First-principles data

## hydrogenated amorphous silicon-carbon alloy (a-SiC:H) with 42 at.% H (model composition Si40C44H60), reaction Si-Si + CH3OH → Si-OCH3 + H-Si of one molecule with one Si-Si bond, molecule next to the bond, unreacted, typical Si–Si bond of 2.38 Å (attacked Si: 3 C, 1 Si, leaving Si: 3 C, 1 Si at 97°, 109°, 115° to the bond)
r²SCAN+rVV10 results
remark: the glass is a bond-switching model
net Bader charge of the silicon atom under attack: 2.15 e
partial charge (Bader) on the leaving Si: 2.01 e
net Bader charge on the reacting molecule's O: -1.16 e
AIM charge on the hydrogen atom being transferred: 0.59 e